Computed values

* 3C-silicon carbide (F-43m), lithium on the carbon site (Li<sub>C</sub>), +3 charge state, Li relaxes to an interstitial-like position next to the vacated site, phonon scattering by free carriers not included: HSE06 (partly with r2SCAN force constants) + T-matrix and Boltzmann transport (remark: the same calculation in r2SCAN missed its lab check on dopants that give free carriers; the defect's scattering is probably a little low; may not be converged in the phonon mesh; from a small supercell, whose images affect the defect strongly) number density of defects degrading the 300 K lattice thermal conductivity by 10% 2.4e+18 per cm³, number density of defects degrading the 300 K lattice thermal conductivity by 50% 5e+19 per cm³
* intermediate in the aqueous cleavage of the Si-O bond of Si(OH)2-O in the ring Si(OH)2O(Si(OH)2O)2 (a cluster model of strained SiO2) by OH⁻, 3 further explicit waters, etchant at 1 mol/L, associative path; at this point: adduct: ωB97M-V/SMD//B3LYP-D4 Si-O WBO (bond to leaving group) 0.53, central Si atomic charge (IAO) 1.87 e, IAO atomic charge on the departing O atom -1.04 e
* (O<sub>2</sub>)_i in low-density a-InGaZnO<sub>4</sub> (ρ = 4.75 g cm⁻³), adjacent to a void, where the charge 0 state is a triplet O<sub>2</sub> molecule with no metal bound to either O: HISS (remark: a learned potential made the glass; not checked against measurements, and a related check on crystals missed; one site in one model) correlation energy U 0.27 eV
* interstitial hydrogen in amorphous indium gallium zinc oxide (In:Ga:Zn = 4:2:3), 168-atom model no. 6, E<sub>F</sub> = E<sub>CBM</sub>, chemical potential from ½H<sub>2</sub>: HSE06 (relaxed in HSE06) (remark: a learned potential made the glass; not checked against measurements) defect formation energy at the lowest-energy site, q = +1 -1.05 eV, E<sub>form</sub> at the most stable site (q = -1, hydride only for q = -1) 0.68 eV
* surface reaction Al(CH<sub>2</sub>CHCH<sub>2</sub>)I<sub>2</sub>_ads → AlI<sub>2</sub>_ads + CH<sub>2</sub>CHCH<sub>2</sub>_ads at the Al/Ir-terminated (110) surface of IrAl: r2SCAN+rVV10//rev-vdW-DF2 (remark: the same calculation in rev-vdW-DF2 missed its lab check) barrier height from the adsorbed reactant to the transition state 1.14 eV, TS energy vs. gas-phase reactant -3.04 eV
* the reactant complex of the gas-phase ligand exchange Rh(CH2CHCH2)3 + AlCl3 → Rh(CH2CHCH2)2Cl + Al(CH2CHCH2)Cl2, singlet: r2SCAN-D4//ωB97X-D3(BJ) (remark: not checked against measurements) relative enthalpy at 298 K (vs. separated reactants) -81.0 kJ mol⁻¹
* reaction Co(acac)2(g) + 2 SiH2I2(g) → CoSi2(s) + 2 CH3CCH(g) + 2 HCHO(g) + 2 CO(g) + H2(g) + 4 HI(g), acac: acetylacetonate: rev-vdW-DF2 (remark: this method missed its lab check, putting depositions too far uphill) ΔE<sub>el</sub> for the reaction 9.34 eV, free energy change of the reaction at 200 °C, 1 bar of each gas 2.78 eV, free energy change of the reaction at 300 °C, 1 bar of each gas 1.60 eV, free energy change of the reaction at 400 °C, 1 bar of each gas 0.42 eV
* interstitial Ba atom in organosilicate glass (SiCOH) with 25% CH<sub>2</sub> bridges, q = +1 e, Fermi level in mid-gap, arithmetic mean over the global-minimum sites of the cells: r2SCAN (remark: not checked against measurements; the glass is a bond-switching model) heat of solution relative to bulk Ba -0.56 eV, E<sub>sol</sub> (ref. free Ba atom) -2.58 eV
* ruthenium metal (Ru) (P6<sub>3</sub>/mmc), [0001] tensile test at a constant confining pressure of 4 GPa, other stresses relaxed, stress and strain measured from the hydrostatically compressed state: r2SCAN (remark: past the first instability in r2SCAN) ΔV/V<sub>0</sub> at 10% tensile strain 6.2 %, ΔV/V<sub>0</sub> at 12.5% tensile strain 8.0 %, ΔV/V<sub>0</sub> at 15% tensile strain 9.4 %, ΔV/V<sub>0</sub> at 17.5% tensile strain 10.9 %, ΔV/V<sub>0</sub> at 20% tensile strain 12.2 %, ΔV/V<sub>0</sub> at 22.5% tensile strain 13.6 %
* amorphous indium zinc oxide with an atomic In:Zn ratio of 1:2, Zn atom (neighbours O at 1.90, 1.97 and 2.02 Å; H at 1.72 Å; nearest metal Zn at 2.75 Å; 1.72 Å from the defect) at an O vacancy holding one H (charge -1; as H on metal; the missing O was bonded to 1 In and 2 Zn; nearest metals Zn at 1.8 Å, Zn at 2.0 Å, In at 2.2 Å, In at 3.2 Å and Zn at 3.3 Å): r2SCAN ΔSCF (remark: not checked against measurements; a learned potential made the glass; it may ionize in a larger cell; metals trap two of the electrons, and in HSE06 such forms are almost never as stable as charge +1; without the cell's charged background, about 0.2 eV higher per unit of positive charge) Zn 2p XPS binding energy shift vs. the mean over Zn atoms in the defect-free film 0.25 eV
* adsorbed Si<sub>3</sub>H<sub>8</sub> on Si-terminated TaSi<sub>2</sub>(10-12): rev-vdW-DF2 (remark: some starts fell apart, so it may be short-lived) minimum Si(ads)-Si(surf) bond distance 2.63 angstrom, minimum bond length from adsorbed-species silicon to surface tantalum 2.71 angstrom, minimum bond length from adsorbed-species hydrogen to surface tantalum 1.89 angstrom, longest Si–H bond in the adsorbed species 1.73 angstrom, longest Si–Si bond in the adsorbed species 2.38 angstrom
* amorphous HfO2 with 6.7 OH per nm², tetrakis(ethylmethylamido)hafnium adsorbed on a full inhibitor layer of (dimethylamino)trimethylsilane (bound by SiMe3(NMe2) + H* → SiC3H9* + C2H7N; 2.5 per nm²), 1.19 nm² cell: HSE06-D3(BJ)//r2SCAN+rVV10 (remark: not checked against measurements; one patch of a glass that a learned potential made) non-dissociative adsorption energy (negative if bound) -1.08 eV
* Sb single atom on freestanding graphene with a one-hexagon pore whose 6 edge atoms are singly passivated by H: RPBE on r2SCAN+rVV10 geometries (remark: the same calculation in r2SCAN+rVV10 missed its lab check) −ΔE<sub>ads</sub> at the most stable site, relative to the free atom -0.11 eV, E<sub>TS</sub> − E<sub>free</sub> atom for penetration through the sheet 1.65 eV, energy at the global minimum site vs. adatom on the pristine sheet 0.02 eV, transition-state energy for passing through the sheet, relative to an adatom on the pristine sheet 1.57 eV
* fcc calcium (Fm-3m), structure optimized with r2SCAN: HSE06 ⟨v<sub>F</sub>⟩ 6.99 ×10⁵ m/s
* tungsten aluminum boride (WAlB) (Cmcm), r²SCAN geometry, c < a < b setting: r2SCAN with spin–orbit coupling product of bulk resistivity and electron mean free path for current along a, with constant mean free path 15.8 ×10⁻¹⁶ Ω m², ρ₀λ product along b (constant mean free path approximation) 60.0 ×10⁻¹⁶ Ω m², ρλ along the c axis at constant λ 27.0 ×10⁻¹⁶ Ω m², resistivity-mean free path product ρλ in the constant-λ approximation (from the orientationally averaged conductivity) 25.7 ×10⁻¹⁶ Ω m²
* amorphous Ga-Zn oxide (Ga:Zn = 5:1), Zn atom (neighbours O at 2.02, 2.14, 2.19 and 2.29 Å; H at 1.64 Å; nearest metal Ga at 2.91 Å; 1.64 Å from the defect) at an O vacancy holding one H (charge -1; as H on metal; the missing O was bonded to 2 Ga and 1 Zn; nearest metals Ga at 1.2 Å, Ga at 1.8 Å, Zn at 2.5 Å, Ga at 3.3 Å and Ga at 3.3 Å): r2SCAN (remark: such values missed their lab check; a learned potential made the glass; metals trap two of the electrons, and in HSE06 such forms are almost never as stable as charge +1) ⁶⁷Zn quadrupolar coupling constant C_Q 28.6 MHz, η<sub>Q</sub> 0.10
* CaTiO<sub>3</sub> (perovskite, 8 f.u. cell, 2 Y in place of Ca, 2 Al in place of Ti), single SQS, zero stress, space group P1, pseudocubic axes with a ≤ b ≤ c: LDA (remark: not checked against measurements; the perovskite cell's tilts and polarity may come from its cation order) average cation–anion–cation bond angle between linked octahedra 152.5 deg, maximum lattice angle deviation from 90° 1.4 deg
* the aqueous conversion of [Zn(C4H5O6)(H2O)4]⁺ (octahedral, singlet, ligand bound by 1 alcohol OH and 1 carboxyl O, protonated at alcohol O, carboxyl O and coordinated alcohol O) to [Zn(C4H5O6)(H2O)5]⁺ (octahedral, singlet, ligand bound by 1 carboxyl O, protonated at alcohol O ×2 and carboxyl O), balanced by liquid water; ligand, in any protonation state: L-tartrate: ωB97M-V/SMD//B3LYP-D4 with no outer waters (remark: not checked against measurements) standard Gibbs energy difference (products − reactants) at 25 °C 9.7 kJ mol⁻¹
* amorphous Al<sub>2</sub>O<sub>3</sub> surface with an OH density of 7.2 nm⁻², reaction [C4H12NSi]* + Mo(PhEt)2 → [C4H12NSi]Mo(PhEt)* + PhEt (Mo(PhEt)2 = bis(ethylbenzene)molybdenum) at a full inhibitor layer of bis(dimethylamino)dimethylsilane (bound by SiMe2(NMe2)2 + H* → SiC4H12N* + C2H7N; 1.8 per nm²), less one molecule per cell,, lateral cell area: 1.11 nm²: rev-vdW-DF2//r2SCAN+rVV10 (remark: not checked against measurements; crowded by its periodic images; from a constrained structure, not a true saddle; one patch of a glass that a learned potential made; the slab has a lower form) activation energy from the adsorbed state 3.01 eV
* gas-phase reaction Pb(OH)3 → Pb(OH)2 + OH: PBE0-D3(BJ) (remark: not checked against measurements) bond-breaking enthalpy at 298 K 93.3 kJ mol⁻¹, ΔS of reaction at T = 298 K and p = 1 bar 122 J/(mol K)
* subsurface interstitial C under the Nb(110) surface, 1.6 C atoms/nm², most stable site up to 2.15 Å deep: RPBE on rescaled rev-vdW-DF2 geometries (remark: the same calculation in rev-vdW-DF2 missed its lab check on pure metals) E<sub>abs</sub>(C) relative to gas-phase CH<sub>4</sub> minus 2 H<sub>2</sub> (negative = energetically favorable) 0.61 eV, energy with respect to surface-adsorbed C 0.01 eV
* amorphous In-Ga-Zn oxide (In:Ga:Zn = 4:1:1), O atom (bonded to 2 In, 1 Ga and 1 Zn at 1.89 to 2.28 Å), defect-free, quenched sample 4: LAK on r2SCAN geometries (remark: such values missed their lab check; a learned potential made the glass) ¹⁷O quadrupolar coupling constant C_Q 3.28 MHz
* gas-phase formation of Mo(HCOO)F<sub>5</sub> and HF from MoF<sub>6</sub> and HCOOH by protonolysis: PBE0-D3(BJ)//ωB97X-D3(BJ) (ωB97X-V for some structures) (remark: the same calculation in ωB97M-V missed its lab check on activation energies) singlet TS enthalpy relative to isolated reactants (T = 298 K) 40.9 kJ mol⁻¹
* Ga-substituted polar orthorhombic Hf<sub>0.5</sub>Zr<sub>0.5</sub>O<sub>2</sub> with Ga on 12.5% of cation sites and 3.12% of the O sites vacant to compensate it, zero pressure, one Hf<sub>14</sub>Zr<sub>14</sub>Ga<sub>4</sub>O<sub>62</sub> SQS: HSE06 (remark: not checked against measurements; the polar phase is strongly distorted) calculated E<sub>gap</sub> (counting any defect levels) 5.46 eV
* a-InGaZnO (In:Ga:Zn = 3:1:2), Zn atom (bonded to 4 O; 2.47 Å from the defect) at interstitial H (charge +1; as a hydroxyl; nearest metals Zn at 2.3 Å, Zn at 2.5 Å, Zn at 2.5 Å, In at 2.6 Å and In at 2.7 Å): r2SCAN (remark: not checked against measurements; a learned potential made the glass; without the cell's charged background, about 0.2 eV higher per unit of positive charge; with the core hole its sign may differ) initial-state Zn 1s core-level binding energy shift relative to the Zn average in the defect-free film -0.18 eV, initial-state Zn 1s core-level binding energy shift relative to the same atom in the defect-free structure 0.08 eV
* hydroxylated (111)-oriented slab of bixbyite In<sub>2</sub>O<sub>3</sub> with 3.4 bridged OH groups per nm², surface In atom (bonded to 5 O, and to N of the adsorbate; 1.2 Å below the adsorbate-free surface's top heavy atom) beside the adsorbed product of the step OH* + aniline → NHPh* + H2O, adsorbate coverage of 0.56 per nm²: r2SCAN ΔSCF on r2SCAN+rVV10 geometries (remark: the product may have lower forms) In 3d5/2 core-level shift with respect to the substrate line 0.13 eV, initial-state contribution to the In 3d5/2 core-level shift relative to the substrate peak 0.08 eV, ΔBE_final(In 3d5/2) vs. substrate peak 0.05 eV
* a-InGaZnO (In:Ga:Zn = 1:1:2), Ga atom (bonded to 4 O at 1.86 to 1.94 Å), melt-quench model no. 3, without defects: HSE06 on r2SCAN geometries (remark: such values missed their lab check; a learned potential made the glass) ⁷¹Ga quadrupole coupling C_Q (eQV_zz/h) -16.2 MHz
* the reaction SiHOCH(CH2N(CH3)2)(CH3)* → dmap* + SiH* on Cu(111), dmap: 1-dimethylamino-2-propoxide: harmonic transition-state theory on rev-vdW-DF2 (remark: this method missed its lab check on barriers) log10 of the forward rate constant in s⁻¹ at 200 °C 0.3, log10 of the forward rate constant in s⁻¹ at 300 °C 2.4, log10 of the forward rate constant in s⁻¹ at 400 °C 3.9, log10 of the reverse reaction rate per site in s⁻¹ at unit coverages and 300 °C 8.8
* elementary step CH<sub>3</sub>C(O)CHC(CH<sub>2</sub>)O* → CH<sub>3</sub>CCHC(CH<sub>2</sub>)O* + O* on CoSi(100) (Co/Si termination, Si precoverage 15.4 nm⁻²), simulation cell of 1.17 nm² in the surface plane: harmonic transition-state theory on RPBE//rev-vdW-DF2 (remark: the surface itself rearranges; an adsorbed state may be short-lived; the layer rearranges into a higher form than its reference, and a lower one may exist) log10 of the forward rate constant in s⁻¹ at 200 °C 5.7, log10 of the forward rate constant in s⁻¹ at 300 °C 7.0, log10 of the forward rate constant in s⁻¹ at 400 °C 7.9
* wurtzite gallium(III) nitride, complex formed by sulfur on the nitrogen site and a gallium vacancy (S<sub>N</sub>–V<sub>Ga</sub>), charge -2, atom: Ga with 3 N at 1.92 to 1.94 Å and 1 S at 2.25 Å, 2.3 Å from the defect: PBEsol ΔSCF on r2SCAN geometries (remark: such values missed their lab check, which had only other elements) binding-energy shift of the Ga 2p photoemission peak from its position in the defect-free material -0.49 eV
* Lu-substituted wurtzite Al<sub>0.83</sub>Sc<sub>0.17</sub>N (12.5% cation-site substitution), zero pressure, one Al<sub>34</sub>Sc<sub>8</sub>Lu<sub>6</sub>N<sub>48</sub> SQS: r2SCAN+rVV10 effective CN of N 3.7, mean bond length at N sites 1.944 angstrom
* Si_2O≡Si• defect near the interface of the La-doped HfO<sub>2</sub>/SiO<sub>2</sub>/Si(001) stack, 0.5 Å into the Si from interface 1, the upper (001) face of Si against SiO2, total charge 0, reaction: Si• + H2 → Si-H + H: LC-ωPBE (remark: one path at one site in one model; the released atom ends up bonded, not free; may include a change elsewhere in the stack; the same calculation in HSE06 missed its lab check) energy of the initial state with respect to the neutral dangling bond plus free H<sub>2</sub> 0.02 eV, E<sub>TS</sub> relative to neutral DB + H<sub>2</sub>(g) 0.92 eV, energy of the separated products relative to the separated reactants 0.78 eV